DFT results

| Compound | Symmetry | Method | Result |
|---|---|---|---|
| MgGeSiO5 | C2/c | r²SCAN | theoretical density 4.00 g/cm³ |
| Ni2RhZn | Cmmm, no. 65 | r²SCAN | (ρλ)_max (worst transport axis) 8.42 ×10⁻¹⁶ Ω m²; current spin polarization 1 % |